formula	functional	result
trigonal MgO2H2(0001)/SiC(110) [F-43m], coincidence cell 3	r2SCAN+rVV10 with HSE06 band edges	ΔEv (film relative to the substrate) -1.39 eV; ΔEc (film relative to the substrate) 2.93 eV
cubic ZrN(100) deposited on rhombohedral GaF3(11-20)	r2SCAN+rVV10	shortest nearest-neighbour distance across the interface 2.15 Å; interface dipole potential -3.77 eV
cubic HfN(100) deposited on monoclinic Ni3Sn4(100)	r2SCAN+rVV10	shortest nearest-neighbour distance across the interface 1.89 Å; V_CPD -2.29 eV
cubic BaF2(110) deposited on monoclinic AlNbO4(110)	r2SCAN+rVV10	work of separation 0.997 J/m^2; shortest nearest-neighbour distance across the interface 1.82 Å; interface dipole potential -2.44 eV